DFT results

formula; system; theory; remark; ΔE above the lowest-energy configuration found for the same film [meV per cation]
unsupported (110) nanosheet comprising 12 cationic layers of t-ZrO2 (P42/nmc); hkl relative to a 3.6 Å × 3.6 Å × 5.2 Å cell, unpassivated; r²SCAN+rVV10; "not checked against measurements; it may have no barrier to the lower form; only metastable"; 78